Computed values

At the r2SCAN meta-GGA level, Zr4AgZn5 in P4/mmm shows a density of states at the Fermi level of 0.37 per eV per atom.
According to r2SCAN meta-GGA, Au2 Co1 La8 in #12 has a spontaneous magnetization of 0.049 T and a spin polarization P at the Fermi energy of 17 %.